Q: What does PBE0-D3(BJ)//ωB97X-D3(BJ) give for the gas-phase dissociative ionization e⁻ + PMe2(SiMe3) → PMe2 + SiMe3⁺ + 2 e⁻ (remark: not checked against measurements)?
A: The thermodynamic threshold energy at 0 K is 9.20 eV.

Task: estimate the PBE0-D3(BJ)//ωB97X-D3(BJ) result for the gas-phase dissociative ionization e⁻ + Pd(MeCp)(allyl) → Pd(MeCp) + allyl⁺ + 2 e⁻ (remark: not checked against measurements).
Answer: thermodynamic threshold energy at 0 K 11.14 eV

Q: What does r2SCAN-D4//ωB97X-D3(BJ) give for the gas-phase ion-pair formation e⁻ + TeMe(NHtBu) → TeMe⁻ + NHtBu⁺ (rearranged) + e⁻ (remark: not checked against measurements)?
A: The thermodynamic threshold energy at 0 K is 5.26 eV.

Task: estimate the ωB97M-V//ωB97X-D3(BJ) result for the gas-phase dissociative electron attachment e⁻ + BCpMe2 → BMe2 + Cp⁻ (remark: not checked against measurements).
Answer: thermodynamic threshold energy at 0 K 1.90 eV

Task: estimate the B2GP-PLYP-D3(BJ)//ωB97X-D3(BJ) result for the electron-induced ion-pair dissociation of gaseous MoF5(NiPr2) into the MoF5⁻ anion and a rearranged NiPr2⁺ cation (remark: not checked against measurements).
Answer: thermodynamic threshold energy at 0 K 3.73 eV

Task: estimate the B2GP-PLYP-D3(BJ)//ωB97X-D3(BJ) result for the gas-phase dissociative ionization e⁻ + Zr(NMe2)3(SMe) → Zr(NMe2)3⁺ + SMe + 2 e⁻ (remark: not checked against measurements).
Answer: thermodynamic threshold energy at 0 K 9.02 eV

Task: estimate the B2GP-PLYP-D3(BJ)//ωB97X-D3(BJ) result for the gas-phase dissociative electron attachment e⁻ + BMe2(acac) → BMe2 + acac⁻ (acac: acetylacetonato) (remark: not checked against measurements).
Answer: thermodynamic threshold energy at 0 K 2.83 eV

Q: What does PBE0-D3(BJ)//ωB97X-D3(BJ) give for the gas-phase dissociative ionization e⁻ + Co(acac)(C4H6) → Co(acac) + 1,3-C4H6⁺ + 2 e⁻ (acac: acetylacetonato, ligand: butadiene) (remark: not checked against measurements)?
A: The thermodynamic threshold energy at 0 K is 10.77 eV.

Q: What does B2GP-PLYP-D3(BJ)//ωB97X-D3(BJ) give for the gas-phase dissociative electron attachment e⁻ + V(O)Et3 → V(O)Et2⁻ (rearranged) + C2H5 (remark: not checked against measurements)?
A: The thermodynamic threshold energy at 0 K is 1.49 eV.

Q: What does r2SCAN-D4//ωB97X-D3(BJ) give for the gas-phase ion-pair formation e⁻ + TeCl(OtBu) → Te(OtBu)⁺ + Cl⁻ + e⁻ (remark: not checked against measurements)?
A: The thermodynamic threshold energy at 0 K is 6.99 eV.

Task: estimate the r2SCAN-D4//ωB97X-D3(BJ) result for the gas-phase dissociative ionization e⁻ + ScH(NEtMe)2 → ScH(NEtMe) + NEtMe⁺ (rearranged) + 2 e⁻ (remark: not checked against measurements).
Answer: thermodynamic threshold energy at 0 K 8.96 eV

Task: estimate the B2GP-PLYP-D3(BJ)//ωB97X-D3(BJ) result for the gas-phase dissociative ionization e⁻ + Co(CO)2(NO)(thf) → Co(CO)2(thf) + NO⁺ + 2 e⁻ (thf: tetrahydrofuran) (remark: not checked against measurements; spin-contaminated).
Answer: thermodynamic threshold energy at 0 K 11.38 eV